DFT results

Calculations on N on O's site with added H near the interface of amorphous Al2O3 on amorphous InGaZnO4 (6.6 Å into the amorphous InGaZnO4 from interface 2) with DFT-HSE06 (remark: one site in one model; includes a wider rearrangement of the stack; an unsure charge correction; the passivant doesn't stay bonded at the defect; its depth differs with its charge; not checked against measurements) yield a binding energy (positive if bound) relative to interstitial H 4.7 Å into the amorphous InGaZnO₄, Fermi level at the VBM of amorphous InGaZnO₄ of -0.44 eV and a binding energy (positive if bound) relative to interstitial H 4.7 Å into the amorphous InGaZnO₄, Fermi level at mid-gap of amorphous InGaZnO₄ of -0.44 eV.